Formula  Case  Theory  Remark  E_vac − E_VBM [eV]
boron nitride  2D sheet, +0.75% in-plane biaxial strain  HSE06  -  6.65
SbGaSe2Te  2D sheet  PBEsol  doubtful  4.41
CdNiCl4 (cadmium nickel chloride)  2D sheet  PBE+U  -  7.83
LaLuGeI2  2D sheet  HSE06@PBE  doubtful  4.64
Cd3ZnF8 (cadmium zinc fluoride)  2D sheet  AM05  -  8.63
AgBiCl4 (silver bismuth chloride)  2D sheet, uniaxial Δa/a0 = +4% at fixed transverse dimensions, with a the shortest lattice vector  PBEsol  -  6.29
gallium(III) phosphide  2D sheet  LAK  -  5.56
PtZrTiS6 (platinum zirconium titanium sulfide)  2D sheet  PW91  -  6.20
indium monoselenide  2D sheet, +1% in-plane biaxial strain  r²SCAN+D4  -  6.17
Bi2SeTe2  2D sheet  revPBE  -  5.44
ZrSnSe4  sheet, +2.4% biaxial strain in its plane  r²SCAN  -  6.37
TiSn3S7Se  2D sheet  HSE03  -  6.96
PdTe2  sheet, -1% biaxial strain in its plane  r²SCAN  -  5.31
thallium gallium telluride  2D sheet, in-plane uniaxial ε = -0.75%, ⊥ shortest lattice translation  PBE  doubtful  4.60
BiSbS3  2D sheet  PBE0@PBE  doubtful  6.81
MoWS2Te2  2D sheet  r²SCAN+rVV10  doubtful  5.95